DFT results

## Al$_{2}$Cd$_{2}$S$_{2}$Se$_{3}$ [P$\bar{3}$m1, no. 164]
HSEsol results
calculated minimum direct energy gap: 1.509 eV

## ordered Rb$_{0.5}$Na$_{0.5}$Mg$_{0.25}$Zn$_{0.75}$As [Fmm2, no. 42]
HSE06 results
calculated minimum direct energy gap: 0.927 eV

## Cd4S3Te [R3m]
HISS+SOC results
calculated minimum direct energy gap: 0.680 eV

## CdZnO2 [I41/amd]
r²SCAN results
calculated minimum direct energy gap: 1.728 eV

## RbK2ReO4 [I-4], +0.8% biaxial strain in the (001) plane
r2SCAN+rVV10 results
calculated minimum direct energy gap: 2.577 eV

## SnInNaF$_{6}$ [P312, no. 149], (0001)-plane biaxial strain: +1%
HSE06 results
calculated minimum direct energy gap: 4.646 eV
strain-induced change in total energy: 0.512 meV atom⁻¹
average in-plane stress (tensile positive): 0.432 GPa

## MgCdTe2 [P-4m2]
M05 results
calculated minimum direct energy gap: 3.365 eV

## aluminum thiophosphate [I$\bar{4}$, no. 82], (001)-plane biaxial strain: -2%
HSE06 results
calculated minimum direct energy gap: 3.844 eV

## ordered Ga$_{0.25}$Al$_{0.75}$P$_{0.75}$Sb$_{0.25}$ [Cm, no. 8], under uniaxial strain of -3% in the [010] direction
r2SCAN+D3(BJ) results
calculated minimum direct energy gap: 0.427 eV

## tetragonal PTO [P4mm, no. 99]
N12-SX results
calculated minimum direct energy gap: 4.219 eV

## GaNaAs [C2/m, no. 12], 1.5 GPa
HSE12 results
calculated minimum direct energy gap: 1.322 eV

## barium aluminum tantalate [Fm$\bar{3}$m, no. 225]
evGW@r2SCAN results
calculated minimum direct energy gap: 6.100 eV